Computed values

Crystal & Symmetry & Case & Theory & Remark & Result \\
\hline
Cu4Ni2SiGeO10 & Cm, #8 & - & DFT-LDA & - & DOS within ~0.4 eV of EF 0.503 states/eV per atom; degree of spin polarisation around EF -15.09 %; largest local magnetic moment (spin contribution) 1.487 μ_B \\
Ag3Cu2 & P4mm, #99 & (110) surface, 8.1 Å film & MS-PBEl & - & E_vac − EF 4.27 eV \\
Fe4AlSi3 & P4/mmm, #123 & point defect Vac_Fe⁰, 32-atom cell & DFT (PBEsol) & - & DOS within ~0.4 eV of EF 0.622 states/eV per atom \\
CaPd2Sn & P63/mmc, #194 & point defect Vac_Pd⁰, 32-atom cell, from the pure elements & rev-vdW-DF2 & doubtful: it includes the strain energy of another functional's geometry & energy of formation 0.93 eV \\
MnAu4Ag & P4/mmm, #123 & (101) surface, 9.4 Å film & r2SCAN meta-GGA & not the ground state & avg. NN distance rNN 2.769 Å; film thickness (nucleus to nucleus) 8.325 Å; minimum atomic pair distance r_min 2.647 Å \\
HfCrS2Te2 & P2/m, #10 & - & rev-vdW-DF2 & - & a 6.133 Å; b lattice parameter 3.603 Å; c-axis length 6.326 Å; mass density 6.546 g cm⁻³; avg. NN distance rNN 2.536 Å; conventional-cell β 93.93 degrees \\
FeCo6Ni2 & - & (001)-oriented slab, about 10 Å thick (on the ordered crystal's own axes) & DFT (PBEsol) & - & DOS within ~0.2 eV of EF 1.193 states/eV per atom; degree of spin polarisation around EF -68.92 %; largest local magnetic moment (spin contribution) 2.436 μ_B \\
hexagonal ZrO & - & (10-10) surface, 12.1 Å film & r2SCAN meta-GGA & - & surface formation energy 2.47 J m⁻² \\
Zn3Al & P4/mmm, #123 & point defect Vac_Zn⁰ (next to 4 Al and 8 Zn), 32-atom cell, Al-rich & BLYP & doubtful: it includes the strain energy of another functional's geometry & energy of formation -0.47 eV \\
TiW & I4/mmm, #139 & point defect Hf_Ti (14-fold site), 1 in 16 & WC & doubtful: it includes the strain energy of another functional's geometry & ΔE_sub 0.39 eV \\
MgHfZn11 & P-1, #2 & point defect Cd_Zn (site 5 of 7), 1 in 22 & r2SCAN+SOC & - & DOS within ~0.4 eV of EF 0.222 states/eV per atom \\
SrCa3Mg & Pm-3m, #221 & point defect Y_Sr, 1 in 6 & DFT (PBEsol) & - & DOS within ~0.4 eV of EF 1.145 states/eV per atom \\
Ag3As2O8 & P-1, #2 & - & HISS & - & DOS within ~0.4 eV of EF 0.215 states/eV per atom \\
Y2ZnIn & Fm-3m, #225 & (110) surface, 10.3 Å film & HSE06 hybrid DFT & - & computed E_gap 0.00 eV \\
TiCrC & R3m, #160 & - & HSE06 hybrid DFT & - & DOS within ~0.4 eV of EF 0.580 states/eV per atom \\
B3Si & Imma, #74 & point defect Br_B (site 4 of 4), 1 in 48 & optPBE-vdW & doubtful: it includes the strain energy of another functional's geometry & ΔE_sub 6.66 eV \\
NbMo3Co3 & P-6m2, #187 & - & HSE06 hybrid DFT & - & volume 13.2 A^3/atom \\
chalcopyrite-type ZnSiP2 & - & point defect Ir_Si, 1 in 10 & HISS & - & computed E_gap (HOMO-LUMO) 0.735 eV; net spin magnetization integrated over the cell 1 μ_B; largest local magnetic moment (spin contribution) 0.350 μ_B \\
AlInV2O8 & C2/m, #12 & - & r2SCAN meta-GGA & - & bulk modulus K 105 GPa \\
BaSrTa2Ir2 & P4mm, #99 & - & r2SCAN meta-GGA & - & DOS within ~0.4 eV of EF 0.798 states/eV per atom; energy of mixing ΔE_mix (reference states: SrTaIr and BaTaIr, both in space group P4/nmm) 8.631 meV atom⁻¹ \\
TaNbN & P-3m1, #164 & point defect H_i⁰, 24-atom cell, from the pure elements & OFR2 & doubtful: it includes the strain energy of another functional's geometry & energy of formation 0.10 eV \\
Sc4ZrPd5 & P4/mmm & (110) surface, 6.8 Å film & HSE06 hybrid DFT & doubtful: it includes the strain energy of another functional's geometry & surface formation energy 1.23 J m⁻² \\
VMo2C2 & R-3m & (11-20) surface, 7.4 Å film & r2SCAN meta-GGA & - & avg. NN distance rNN 2.009 Å; film thickness (nucleus to nucleus) 6.091 Å; minimum atomic pair distance r_min 1.945 Å \\
La2AlGe2 & P4/mbm, #127 & point defect Vac_Ge⁰, 30-atom cell & DFT-LDA & - & DOS within ~0.4 eV of EF 0.489 states/eV per atom \\